{"compound": "VCr2", "space_group": "I4/mmm", "method": "r2SCAN meta-GGA", "11 component of the elastic stiffness tensor in Voigt notation [GPa]": 265, "12 component of the elastic stiffness tensor in Voigt notation [GPa]": 56.4, "13 component of the elastic stiffness tensor in Voigt notation [GPa]": 25.9, "33 component of the elastic stiffness tensor in Voigt notation [GPa]": 268, "44 component of the elastic stiffness tensor in Voigt notation [GPa]": 75.9, "66 component of the elastic stiffness tensor in Voigt notation [GPa]": 74.5}
{"compound": "Ca-La-Rh-Cu compound CaLaRhCu", "space_group": "Amm2", "method": "r2SCAN meta-GGA", "ρλ figure of merit along the worst transport axis [×10⁻¹⁶ Ω m²]": 17.4}
{"compound": "La-Sn compound LaSn4", "space_group": "Imma", "method": "r2SCAN meta-GGA", "rigidity modulus [GPa]": 20.8, "Young's modulus [GPa]": 55.3, "Poisson's coefficient ν": 0.33, "ρ_calc [g/cc]": 7.25, "bulk modulus [GPa]": 54.0, "A_U": 1.5}
{"compound": "palladium silver antimonide Pd4Ag3Sb", "space_group": "I4/mmm", "method": "r2SCAN meta-GGA", "Pd-site V_zz [×10²¹ V/m²]": 4.37, "EFG asymmetry parameter η at the Pd site": 0.52, "unsigned quadrupole coupling constant (QCC) of Pd [MHz]": 69.7, "highest NQR transition frequency for Pd [MHz]": 20.0, "Sb-site V_zz [×10²¹ V/m²]": 4.87, "EFG asymmetry parameter η at the Sb site": 0.00}
{"compound": "LiTi3Cl8", "space_group": "Cm", "method": "r²SCAN+U+rVV10", "CBM effective mass [m₀]": 2.20}
{"compound": "Mg2Zr2CuAgAu2", "space_group": "P-4m2", "method": "r2SCAN meta-GGA", "CIE L*": 76, "a* coordinate in CIELAB color space": -3, "yellowness (b*)": 10, "metric chroma C*_ab": 11}
{"compound": "SrMgFe(PO4)2", "space_group": "P-1", "method": "HSE06 hybrid DFT", "calculated E_g (direct) [eV]": 4.02}
{"compound": "VWAsP", "space_group": "Pmn21", "method": "r2SCAN meta-GGA", "occupation n_4p per As atom": 3.6, "arsenic 4p band centre (filled states only, Fermi level at zero) [eV]": -4.31, "occupation n_3p per P atom": 3.6, "phosphorus 3p band centre (filled states only, Fermi level at zero) [eV]": -4.70}